Computed values

r²SCAN+rVV10 predicts that the reaction Ru(EtCp)2 → C14H17Ru* + H* (by C-H scission; Ru(EtCp)2 = bis(ethylcyclopentadienyl)ruthenium) at a full inhibitor layer of butylphosphonic acid (bound by BuPO3H2 → PC4H10O3* + ½ H2; 5.4 per nm²), less one molecule per cell, on bare Co(0001) (1.47 nm² cell) has a Bader charge of the reacting Co atom at the transition state of 0.14 e, a Bader charge of the reacting C atom at the transition state of -0.17 e and a Bader charge of the reacting H atom at the transition state of -0.19 e.
r²SCAN+rVV10 gives the reaction HfCl4 → HfCl3* + Cl* at a full inhibitor layer of (dimethylamino)trimethylsilane (bound by SiMe3(NMe2) + H* → SiC3H9* + C2H7N; 2.8 per nm²), less one molecule per cell, on native oxide of Co metal (wurtzite CoO(0001) model, 5.7 bridging OH groups per nm²) (1.40 nm² cell) a Bader charge of the reacting Co atom at the transition state of 1.23 e, a Bader charge of the reacting O atom at the transition state of -1.28 e, a Bader charge of the reacting Hf atom at the transition state of 2.56 e and a Bader charge of the reacting Cl atom at the transition state of -0.70 e.
r²SCAN+rVV10 predicts that the reaction C4H9S* → C4H9* + S* at a full inhibitor layer of butanethiol (bound by BuSH → C4H9S* + H*; 3.6 per nm²) on bare Si-Co-Si-terminated CoSi₂(111) surface (1.10 nm² cell) has a Bader charge of the reacting Co atom at the transition state of -1.14 e, a Bader charge of the reacting C atom at the transition state of -0.12 e and a Bader charge of the reacting S atom at the transition state of -0.87 e.
r²SCAN+rVV10 gives the reaction CoCp(CO)2 → Co(C5H5)(CO)* + CO* (CoCp(CO)2 = dicarbonyl(cyclopentadienyl)cobalt) at a full inhibitor layer of acetylacetone (enol) (bound by Hacac → C5H7O2* + ½ H2; 2.7 per nm²) on clean Cu(111) surface (1.48 nm² cell) (remark: the inhibitors move aside, over an unknown barrier) a Bader charge of the reacting Co atom at the transition state of 0.57 e and a Bader charge of the reacting C atom at the transition state of 0.62 e.